compound	symmetry	system	theory	remark	result
Ba- and Ta-codoped o-ZrO2 (Pca2₁), Ba at 3.12% and Ta at 6.25% of the cation sublattice	-	stress-free, Zr29Ta2BaO64 SQS supercell, one configuration	r²SCAN	not checked against measurements	calculated band gap (counting any defect levels) 3.91 eV
hydrogenated amorphous silicon nitride (SiN:H) with 20% H (modelled as Si44N62H26)	-	reaction Si-H + CH3OH → Si-OCH3 + H2 of one molecule with one Si-H bond, at one 1.48 Å bond picked as typical, with the attacked Si bonded to 1 H and 3 N, and the leaving H to 1 Si	PBE0-D3(BJ) on r²SCAN+rVV10 geometries	not checked against measurements; the glass is a bond-switching model	encounter complex energy relative to the infinitely separated molecule and glass -0.07 eV
wurtzite AlN with Zn on 12.5% of the cation sites and W on 4.17% of the cation sites	-	stress-free, one quasi-random Al40Zn6W2N48 cell, single domain	HSE	not checked against measurements	stiffness tensor element c11 362 GPa; stiffness tensor element c12 136 GPa; stiffness tensor element c13 109 GPa; stiffness tensor element c33 320 GPa; stiffness tensor element c44 105 GPa
a 2-atom Ta cluster on bare MgO(100)	-	lowest flat-lying form	r²SCAN+rVV10	-	shortest Ta-Ta distance in the cluster 2.33 angstrom; shortest bond length to surface O 2.02 angstrom; net Bader charge of the cluster -0.15 e; net spin magnetization of the cluster by Hirshfeld partitioning 0.0 Bohr magnetons; adhesion energy relative to the free cluster frozen in its supported geometry (positive = bound) 3.78 eV
interstitial H near the interface of HfO2/SiO2 on Si(001)	-	0.7 Å into the Si from interface 1, the upper (001) face of Si against SiO2, bonded to 2 Si at charge +1, bonded to 1 Si at charge -1	r²SCAN	one site in one model; a metastable level in HSE06; the same calculation in HSE06 missed its lab check	defect level (+1/0) above EV of silicon 0.63 eV; defect level (0/-1) above EV of silicon 0.68 eV
formation of [Ca(C2H3O2)(H2O)6]⁺ from [Ca(H2O)8]²⁺ and C2H3O2⁻ with release of 2 H2O in aqueous solution	-	ligand, in any protonation state: acetate	PBE0-D3(BJ)/SMD//B3LYP-D4 with 12 explicit outer waters	the same calculation in ωB97M-V/SMD missed its lab check; the method's mean absolute error on like measurements is 2.2 log units	log K for binding at 25 °C 4.6
the gas-phase ion-pair formation e⁻ + LaCl2Br → LaCl2⁺ + Br⁻ + e⁻	-	-	CCSD(T)//ωB97X-D3(BJ)	not checked against measurements	reaction threshold energy from thermochemistry at 0 K 7.32 eV
4H-SiC	P63mc	Co on C's site, 4H polytype, quasi-cubic (k) C site, charge -1, Co relaxed off the site, like an interstitial beside a vacancy, no free-carrier scattering, 1e20 defects/cm³, averaged over directions	PBEsol (partly with r²SCAN force constants) + T-matrix and Boltzmann transport	the same calculation in r2SCAN missed its lab check on dopants that give free carriers; the defect's scattering is probably a little low; from a small supercell, whose images affect the defect strongly	LTC at room temperature with the defect modelled solely by changes in interatomic force constants 150 W m-1 K-1
gaseous HfCpH2	-	name: (cyclopentadienyl)dihydridohafnium	binary-encounter-Bethe (BEB) theory on Hartree-Fock orbitals with an ωB97M-V threshold	not checked against measurements; Hartree-Fock's electronic state may differ from DFT's	peak total electron-impact ionisation cross-section 16.3 Å²; incident electron energy at maximum ionization cross section 68 eV
two-atom system of uncharged Ni and Hf in free space	-	lowest state identified, atoms colliding head-on, vs. initial relative kinetic energy	scalar-relativistic ωB97M-V	not checked against measurements	r_min at 300 eV 0.845 angstrom; r_min at 1000 eV 0.641 angstrom; r_min at 3000 eV 0.4671 angstrom
cubic O3Y2	-	Mo at the Y position, 8a site, CN = 6 (O), d_avg = 2.28 Å	r²SCAN with HSE06 band edges	-	maximum stable charge state 3 e
bixbyite In2O3	Ia-3	Mg on In's site, charge +1, spin 1, on the In site with 6 O at a mean 2.19 Å, about C1 symmetry, nucleus: In with 6 O at 2.12 to 2.32 Å, 4.28 Å from the atom with the most spin	r²SCAN on HSE06 geometries	a lower, rearranged state exists; the isotropic part lacks core polarization	Fermi contact hyperfine parameter a of ¹¹⁵In -73.8 MHz; axial component of the ¹¹⁵In hyperfine tensor, (A∥ − a_iso)/2 1.96 MHz